crystal	space group	system	theory	volume per atom [Å³ per atom]
YScAl2N4	P4mm	-	LC-ωPBE	10.8
CuNb2S5O	P1	+4.5% uniaxial strain along [010]	HSE06	22.1